## orthorhombic Dy3Cr3B (Fdd2, orthorhombic)
PBE results
a: 13.64 Å
cell length b: 13.81 Å
cell length c: 11.13 Å

## trigonal HgMn3Te4 (P-3m1, trigonal), non-spin-polarized
PBE results
average volume per atom: 23.1 A^3/atom

## tin disulfide, isolated sheet
PBEsol results
remark: without LO-TO splitting
highest phonon wavenumber at q = 0 (without LO–TO splitting): 357 1/cm

## orthorhombic HfZrTi2N4 (Cccm, orthorhombic)
r2SCAN results
mean density of states in a window of roughly ±0.4 eV centred on E_F: 0.380 states/eV per atom
E − E(I-4m2 ordering): -8.046 meV atom⁻¹

## hexagonal LaFe3Sn2 (P6/mmm, hexagonal), at the lattice parameters of LaRu3Sn2
PBE results
avg. NN distance r_NN: 2.790 Å
mean distance between the iron site and the 8 closest atoms: 2.794 Å

## GeScSbTe4, isolated sheet
PBE results
mean in-plane stiffness (2D Young's modulus): 68.95 N/m

## β′-MgAg
r2SCAN+rVV10 results
bulk elastic modulus: 74 GPa
experimental value: bulk modulus = 64.8 GPa (beta', single crystal, 350 K, from single-crystal elastic constants)

## hexagonal tungsten disulfide (P63/mmc, hexagonal), biaxial ε_∥ = -2.4%, (0001) plane
optB86b-vdW results
total energy per atom referenced to zero strain: 20.46 meV atom⁻¹
avg. in-plane stress (+ = tension): -7.756 GPa

## trigonal CdZnS2 (P3m1, trigonal), biaxial ε_∥ = +1.2%, (0001) plane
PET-OMat-S+D3(BJ) (machine-learned potential) results
average volume per atom: 22.6 A^3/atom

## tungsten dioxide, isolated sheet
PBE results
CBM depth below vacuum: 5.08 eV

## rhombohedral lithium bismuthate (R-3c, rhombohedral)
PBE results
theoretical minimum direct band gap: 0.542 eV
experimental value: LiBiO3 (Pccn): optical gap = 1.7 eV (diffuse reflectance)

## tetragonal HfSi5N8 (I-4, tetragonal), +1.6% [001] uniaxial strain
PET-MAD-S 1.6 (machine-learned potential) results
average volume per atom: 10.5 A^3/atom

## trigonal HfZrSnSe6 (P3m1, trigonal), (0001) in-plane biaxial strain of +2%, no out-of-plane cell relaxation
PBE0@PBE results
theoretical minimum direct band gap: 2.503 eV

## HfGe2SiO8 (Pm), +1.6% biaxial strain in the (001) plane, other dimensions held
SevenNet-0 (machine-learned potential) results
total energy per atom referenced to zero strain: 8.170 meV atom⁻¹
avg. in-plane stress (+ = tension): 7.929 GPa

## trigonal Ga2AlPAs2 (P3m1, trigonal), biaxial ε_∥ = -1.5%, (11-20) plane
SCAN results
m_e*: 0.35 m_e

## monoclinic LuScTaNbO8 (P2, monoclinic), biaxial ε_∥ = +3%, (010) plane
PBE results
remark: doubtful
m_e*: 4.56 m_e